Computed values

| Compound | Symmetry | System | Functional | Remark | Net spin on the atom (in its Voronoi cell) [electrons] |
|---|---|---|---|---|---|
| hafnium oxide | Pca2₁ | (Si_Hf + Oᵢ) complex, charge -1, spin 1/2, about C1 symmetry, nucleus: Hf with 8 O at 2.08 to 2.36 Å, 2.13 Å from the atom with the most spin | DD-PBE0 on HSE06 geometries | this charge is never the stable one; the electron may be partly the host's own | -0.011 |